First-principles data

formula & system & functional & remark & result \\
\hline
interstitial O near the interface of monoclinic ZrO2(001) on amorphous SiO2 & 2.4 Å into the monoclinic ZrO2 from interface 1, bonded to 1 O at charge +2, bonded to 1 Si + 1 Zr at charge -2 & HSE06 & one site in one model; the defect moves or rebonds away from this site & net spin polarization N↑ − N↓ in charge state +1 1 μ_B; minimum bond length at the O atom (O–Si bond), charge state +1 1.597 Å; net atomic charge on the O atom from IAO population analysis, charge state +1 -0.88 e; highest Hirshfeld atomic spin density, on O, q = +1 0.78 μ_B \\
ZrF$_4$(100) in the β phase & ligand transfer F* + HBr → Br* + HF, which hands Br to a top Zr atom (originally bonded to 6 F), 1.54 nm² slab cell & rev-vdW-DF2//r2SCAN+rVV10 & r2SCAN+rVV10 missed its lab check on barriers; a barrierless path may exist; a more strongly bound state lies off this path & overall activation barrier including product desorption (maximum energy increase from any state to a subsequent one) 0.73 eV \\